tetragonal Nb₆MoFe (I4/mmm, tetragonal) was studied in r²SCAN, where its mean spins by Hirshfeld partitioning (Fe) equals 2.02 μB. Within r2SCAN+U with HSE06's shift, amorphous Si50Y29La21 oxide (remark: a learned potential made the glass) is found to have a computed Tauc gap energy ET of 6.261 eV and a real part of the refractive index at 633 nm of 1.778. Within r2SCAN+rVV10 with HSE06 band edges, cubic calcium telluride (100) on top of cubic lead selenide (100) (remark: this method missed its lab check) is found to have a valence-band offset (CaTe minus PbSe) of -0.21 eV and a conduction-band offset (CaTe minus PbSe) of 1.66 eV. The 197Au Mössbauer effect in hexagonal SrAuZn (P-6m2, hexagonal) was studied in r²SCAN, where its Mössbauer quadrupole splitting of gold equals 2.72 mm/s, its zz component of the Au electric-field-gradient tensor in its principal axis system equals 25.6 ×10²¹ V/m² and its electric field gradient asymmetry η at the gold nucleus equals 0.00. Within r2SCAN+rVV10, RbHgSnTe3 (Cmcm) is found to have a Hg quadrupolar coupling constant CQ (absolute value) of 116 MHz and a highest Hg NQR frequency of 62.1 MHz. Within r2SCAN+rVV10, tetragonal niobium arsenide (001)/cubic RuGe(100) (remark: this method failed a lab check: work of separation) is found to have a work of separation of 2.54 J/m^2. Within r²SCAN, cubic CoRhCuGe (F-43m, cubic) is found to have a fastest spin-wave speed of 98 km s⁻¹. Within r2SCAN+rVV10, monoclinic CuHgI₂ (P2/m, monoclinic) is found to have a Hg quadrupolar coupling constant CQ (absolute value) of 302 MHz and a highest Hg NQR frequency of 155 MHz. Within r²SCAN, trigonal BiCdIrO₆ (P-31c, trigonal) is found to have a zz component of the Ir electric-field-gradient tensor in its principal axis system of 4.47 ×10²¹ V/m², an electric field gradient asymmetry η at the iridium nucleus of 0.00, an Ir quadrupolar coupling constant CQ (absolute value) of 88.1 MHz and a highest Ir NQR frequency of 44.1 MHz. Within r²SCAN, monoclinic Sr₇Os₄O₁₉ (C2/m, monoclinic) is found to have a universal anisotropic index of 0.26. KHC3O2 (P21/c) was studied in r2SCAN with spin–orbit coupling (remark: The holes are so heavy that they may hop rather than move in bands, which the calculation assumes), where its intrinsic Seebeck coefficient along the direction of highest electrical conductivity at 900 K equals -239 μV K⁻¹ and its Seebeck coefficient α without doping (second most conductive axis, T = 900 K) equals -716 μV K⁻¹. Within r2SCAN+rVV10, SrAu2Bi2 (I4/mmm) is found to have a zz component of the Au electric-field-gradient tensor in its principal axis system of -25.1 ×10²¹ V/m² and an electric field gradient asymmetry η at the gold nucleus of 0.00.